Simulation summary

crystal; method; mean atomic volume [Å3/atom]
stannite-type AZTS; vdW-DF-cx; 22.5